Simulation summary

1. Ti₄Co₃Cu (space group Pmmm, no. 47), sheared by +1.5% between the [100] and [010] axes: PBEsol DOS near EF (about ±0.2 eV) 1.078 states/eV per atom, spin polarization near the Fermi level 6.98 %, largest single-site spin moment (m_max) 0.361 μB, E_strained − E_unstrained 0.622 meV per atom, shear stress 1.014 GPa
2. V₃Ru (space group Pm3̄n, no. 223): rMS-RPBEl DOS near EF (about ±0.2 eV) 0.799 states/eV per atom
3. TiMoPt₂Al₄ (space group Pmmm, no. 47): HSEsol DOS near EF (about ±0.2 eV) 0.439 states/eV per atom
4. YTiWIr₂ (space group I4̄m2, no. 119): PBEsol+SOC DOS near EF (about ±0.2 eV) 0.690 states/eV per atom
5. Mg2Sc2Cu (space group I4/mmm), -1.5% uniaxial strain along [100], other dimensions held: r2SCAN DOS near EF (about ±0.2 eV) 0.650 states/eV per atom
6. TaMo₂ (space group Fd3̄m, no. 227): r2SCAN DOS near EF (about ±0.2 eV) 0.932 states/eV per atom, direction-averaged ωp 4.235 eV, ρ × λ (directional average) 10.09 10⁻¹⁶ Ω m²
7. CuAg (space group Fd-3m), on the lattice of PdAg: PBEsol (remark: doubtful) DOS near EF (about ±0.2 eV) 0.328 states/eV per atom
8. In₄AlN₂As₃ (space group R3m, no. 160): HSE06 DOS near EF (about ±0.2 eV) 0.073 states/eV per atom
9. Ag₂Rh₅ (space group I4/mmm, no. 139), [001] axis strained uniaxially by +2%: r2SCAN+D3(BJ)-ATM DOS near EF (about ±0.2 eV) 1.107 states/eV per atom, E_strained − E_unstrained 3.261 meV per atom, axial stress under uniaxial loading (tensile positive) 3.565 GPa
10. ZrCuIn (space group P6₃/mmc, no. 194): HSE06 DOS near EF (about ±0.2 eV) 0.238 states/eV per atom
11. TiNi₂Ga (space group P4/mmm, no. 123): AM05 DOS near EF (about ±0.2 eV) 0.822 states/eV per atom, average band velocity magnitude at EF 2.661 10⁵ m/s
12. RhPt₃ (space group P4/mmm, no. 123): AM05 DOS near EF (about ±0.2 eV) 1.784 states/eV per atom, average band velocity magnitude at EF 3.452 10⁵ m/s, relative total energy (Pm3̄m phase taken as zero) 0.72 meV per atom